C12H18Cd2Cl4N6Te2 (P-1, triclinic) was studied in rVV10, where its lowest optical phonon at the zone centre (negative if imaginary) equals 34.47 cm⁻¹.

Within HSE06, TmMn2Ge2 (I4/mmm, tetragonal) (-3% (110) biaxial strain) is found to have a calculated band gap of 0.00 eV.

USnS (P4/nmm, tetragonal) was studied in MACE-MPA-0 (machine-learned potential), where its shear modulus (Hill average) equals 52.69 GPa, its Young's modulus (Hill average) equals 126.8 GPa, its elastic constant C11 equals 149.9 GPa, its elastic constant C12 equals 87.29 GPa, its elastic constant C13 equals 17.29 GPa and its elastic constant C33 equals 121.2 GPa.

YAuPb (P63/mmc, hexagonal) was studied in SevenNet-0 (machine-learned potential) (remark: doubtful: it relaxed to a cell whose proportions differ from the given one's by over 8%), where its formation energy equals -0.58 eV per atom.

In4Te2SeS (R3m) was studied in B1WC, where its calculated smallest direct gap equals 0.796 eV.

CuP2MoSe6 (C2, monoclinic) was studied in B3PW91, where its calculated band gap equals 1.50 eV.

Within PBEsol+SOC, CaMg2AgSi (I4mm, tetragonal) (in the BaMg2AgSi lattice) is found to have a calculated band gap of 0.00 eV.

Within PET-OMat-S (machine-learned potential), FeCoPtNi (P2/m, monoclinic) (+1% (100) biaxial strain) is found to have a volume of 12.6 Å³ per atom.